## Ag2Ru2O7 in Fd-3m
r2SCANh results
computed lowest direct bandgap: 0.38 eV
theoretical density: 6.90 g cm⁻³
signed distance to the hull of all other phases (positive above): 33 meV/atom